Calculated properties

When TiWMoReS8 (Pmm2) is calculated with PBE (remark: doubtful: it includes the strain energy of another functional's geometry), the energy of mixing from W2MoReS8 and Ti2MoReS8 in the Pmm2 structure is -62.26 meV/atom.
We ran r2SCAN+D3(BJ)-ATM on a neutral Se-on-Te antisite (next to 2 Cd and 4 Mg) in Mg2Cd2SeTe3 (Pmmm) (32-atom cell) and found that its density of states within about 0.4 eV of the Fermi level is 0.094 states/eV per atom.
We ran SCAN on the (001) face of rock-salt YN (t_film = 17.2 Å) (remark: doubtful: it includes the strain energy of another functional's geometry) and found that its surface energy is 1.15 J/m2.
We ran MACE-MPA-0 (machine-learned potential) on LiCuAg6O4 (I222) and found that its elastic Debye temperature is 222.6 K.